| formula | system | functional | remark | enthalpy at 298 K with respect to the infinitely separated reactants [kJ/mol] |
|---|---|---|---|---|
| gas-phase encounter complex of WF$_6$ and Si(NH$_2$)(OSiH$_3$)$_3$ leading to W(NH$_2$)F$_5$ and SiF(OSiH$_3$)$_3$ | singlet; second reactant: a molecular model of an amino group on oxide; surface modeled: silicon oxynitride | r2SCAN-D4//ωB97X-D3(BJ) | not checked against measurements | -35.2 |
| entrance-channel complex of the protolysis TiCl$_4$(g) + CH$_3$C(O)OH(g) → Ti(CH$_3$C(O)O)Cl$_3$(g) + HCl(g) | spin singlet | ωB97M-V//ωB97X-D3(BJ) | not checked against measurements | -47.0 |
| an intermediate of the gas-phase insertion WF6 + GeH2 → W(GeH2F)F5 | singlet, with both the old and the new bonds | PBE0-D3(BJ)//ωB97X-D3(BJ) | not checked against measurements | -63.0 |
| the reactant complex of the gas-phase protolysis RhCl(CO)2 + CH3SH → Rh(CH3S)(CO)2 + HCl | singlet | r2SCAN-D4//ωB97X-D3(BJ) | not checked against measurements | -133.6 |
| the reactant complex of the gas-phase reaction Ru(cyclo[CHCHCHCHN])(EtCp) + Si(OH)3(Si(OH)3) → Ru(Si(OH)3)(EtCp) + Si(OH)3(cyclo[NCHCHCHCH]) | singlet; second reactant: a molecular model of an oxygen vacancy, which is an Si-Si bond; surface modeled: silica | r2SCAN-D4//ωB97X-D3(BJ) | not checked against measurements | -58.5 |
| the reactant complex of the gas-phase oxidative addition Mo(CH2CHCH2)Cp(CO) + CH4 → MoH(CH2CHCH2)(CH3)Cp(CO) | singlet | ωB97M-V//ωB97X-D3(BJ) | not checked against measurements | -25.8 |
| reactant-side complex (gas-phase protolysis, Al(CH$_3$)$_2$Cl + H$_2$O$_2$ → Al(CH$_3$)(OOH)Cl + CH$_4$) | spin singlet | r2SCAN-D4//ωB97X-D3(BJ) | not checked against measurements | -87.7 |
| complex of Ta(CH3O)4Cl with Al(CH3O)Cl2 formed when Ta(CH3O)5 and AlCl3 exchange ligands in the gas phase | S = 0 | ωB97M-V//ωB97X-D3(BJ) | not checked against measurements | -254.5 |
| pre-reaction complex of the gas-phase oxidative addition Rh(CH$_2$CHCH$_2$)(CO) + N$_2$H$_4$ → Rh(CH$_2$CHCH$_2$)(NH$_2$)$_2$(CO) | spin singlet | PW6B95-D3(BJ)//ωB97X-D3(BJ) | not checked against measurements | -112.0 |
| reactant-side complex (gas-phase oxidative addition, IrCl3 + N2H4 → Ir(NH2)2Cl3) | S = 1 | ωB97M-V//ωB97X-D3(BJ) | not checked against measurements; strong spin-orbit coupling is left out | -187.7 |
| reactant-side complex (gas-phase ligand exchange, SnH$_3$(CH$_3$) + AlH$_3$ → SnH$_4$ + AlH$_2$(CH$_3$)) | spin singlet | PW6B95-D3(BJ)//ωB97X-D3(BJ) | not checked against measurements | -39.4 |
| the product complex of the gas-phase abstraction Ti(CH3)Cl3 + NH2 → Ti(CH2)Cl3 + NH3 | doublet | r2SCAN-D4//ωB97X-D3(BJ) | not checked against measurements | -93.8 |